iodine adatom on chlorine-precovered rhodium (111) (7.0 × 10¹⁴ Cl atoms/cm²), lateral cell area: 1.01 nm² | rev-vdW-DF2 | shortest I-Rh distance (adsorbate I, surface Rh): 2.64 Å